Computed values

## Pb3SeO6 (Cmcm)
rVV10 results
remark: doubtful
hole mass (harmonic mean over directions): 3.144 m_e

## orthorhombic CsYCrO4 (Pbcm)
DFT-r2SCAN results
net magnetic moment: 0.00 μB per atom

## Sn3N4 (I-43d)
DFT-PBE results
lattice constant a: 7.538 Å
density: 6.391 g/cm³
mean distance to the nearest neighbour: 2.075 Å
shortest distance from Sn to another atom: 2.075 Å
measured: Sn3N4 (γ, spinel, Fd-3m): density 7.42 g/cm³

## trigonal NiAlCo (P3m1)
DFT-PBEsol results
formation energy: -0.14 eV per atom

## tetragonal Al2Cu (P4/mmm)
MACE-MPA-0 (machine-learned potential) results
formation energy: -0.02 eV per atom
measured: Al2Cu (I4/mcm): formation enthalpy -9.75 kcal/mol (298 K)

## cubic MnCr2O4 (F-43m), ε_biax = +2% in the (001) plane
SevenNet-0 (machine-learned potential) results
energy relative to the unstrained cell: 2.714 meV/atom
mean in-plane stress, positive in tension: 1.895 GPa

## tetragonal MgLa6Zn (P4/mmm)
PET-OMAD-S (machine-learned potential) results
remark: without LO-TO splitting
highest zone-center phonon frequency: 180 cm⁻¹

## rhombohedral In6AlP3Sb4 (R3m)
DFT-PBEsol results
formation energy: -0.09 eV per atom

## cubic TaNbC2 (Fd-3m)
DFT-r2SCAN results
formation energy: -0.72 eV per atom

## GeSi3O8 (P3), at 3 GPa
HSE06@PBE results
calculated band gap: 6.85 eV

## monoclinic GeSi2 (C2/m), ε = +3.6% along [100], all other strain components zero
GW (G0W0 from PBE) results
calculated band gap: 0.82 eV

## monoclinic Mn2AlAs (P2_1)
DFT-PBE results
density of states within about 0.2 eV of the Fermi level: 0.573 states/eV per atom
spin polarisation near the Fermi level: -25.61 %
largest spin moment on one atom: 2.146 μB

## rhombohedral Pb2ZrTiO6 (R3m), uniaxially strained by -2% along [0001]
DFT-PBEsol results
mean electron effective mass: 1.17 electron masses

## VTiCN (R3m), +2.4% uniaxial strain along [0001]
GFN1-xTB (tight binding) results
volume: 8.9 Å³ per atom

## trigonal CsKBr2 (P-3m1), ε_biax = +0.75% in the (0001) plane
DFT-r2SCAN results
volume: 42.4 Å³ per atom

## BiRuO3 (R3c), +4.5% shear strain between [0001] and [1-100]
DFT-r2SCAN results
calculated band gap: 0.00 eV

## Al4TeSe2S, 2D form, uniaxial strain εyy = +4%, y in-plane and ⊥ shortest lattice vector
DFT-r2SCAN results
lowest optical phonon at the zone centre (negative if imaginary): 62.18 cm⁻¹

## trigonal SrZn2N2 (P-3m1)
PET-MAD-S 1.6 (machine-learned potential) results
volume: 13.4 Å³ per atom

## tetragonal HfTaB2 (P4/mmm)
DFT-PBEsol results
bulk modulus: 224 GPa

## SnSi4Ge5 (I-4), -0.8% uniaxial strain along [001]
DFT (LDA) results
mean electron effective mass: 0.26 electron masses

## monoclinic In2Ga2AsSb3 (Cm)
PET-OMat-S+D3(BJ) (machine-learned potential) results
volume: 30.2 Å³ per atom

## orthorhombic YAlO3 (Imma), uniaxially strained by -0.75% along [100]
DFT-PBEsol results
mean electron effective mass: 0.79 electron masses

## CoNiCu (Imm2), +1.5% biaxial strain in the (100) plane
DFT-PBEsol results
density of states within about 0.2 eV of the Fermi level: 1.197 states/eV per atom
mean Fermi velocity: 2.304 10⁵ m/s
spin polarisation near the Fermi level: -73.65 %
largest spin moment on one atom: 1.662 μB
energy relative to the unstrained cell: 5.554 meV/atom
mean in-plane stress, positive in tension: 5.603 GPa

## Mg5ZnSe6 (R3)
HSE06@PBE results
calculated smallest direct gap: 3.187 eV

## FeCr2O4 (Fd-3m)
DFT-r2SCAN results
density: 5.110 g/cm³
mean distance to the nearest neighbour: 1.979 Å
lattice constant a: 8.349 Å
mean distance from the O site to its 4 nearest neighbours: 1.991 Å
measured: density 5.1 g/cm³ (chromite), a = 8.358 Å (spinel)

## rhombohedral Fe3TeO6 (R-3)
PBE+U results
calculated gap between filled and empty bands at the mesh's k-points, which can be wider than the band gap (0 if under 0.1 eV): 1.25 eV

## cubic Mo6GaAs (Pm-3), biaxially strained by +2% in the (001) plane, cell otherwise fixed
DFT-PBE results
mean distance to the nearest neighbour: 2.579 Å
shortest distance from Mo to its first shell of neighbours: 2.479 Å
longest distance from Mo to its first shell of neighbours: 3.089 Å

## tetragonal YScInN3 (I4mm), ε_biax = -3% in the (100) plane
MACE-MPA-0 (machine-learned potential) results
energy relative to the unstrained cell: 25.57 meV/atom
mean in-plane stress, positive in tension: -10.87 GPa

## cubic Li3Ga (Fm-3m)
DFT (LDA) results
density of states within about 0.2 eV of the Fermi level: 0.382 states/eV per atom
mean Fermi velocity: 8.269 10⁵ m/s

## Al4TeSeO2 (Fmm2)
SCAN results
remark: doubtful: it includes the strain energy of another functional's geometry
formation energy: -1.01 eV per atom

## monoclinic Ag2As2S3Te3 (Cm)
DFT-PBE results
shortest distance from Ag to its first shell of neighbours: 2.578 Å
longest distance from Ag to its first shell of neighbours: 3.055 Å

## orthorhombic NbV2Si6 (C222)
revTPSS results
remark: doubtful: it includes the strain energy of another functional's geometry
formation energy: -0.64 eV per atom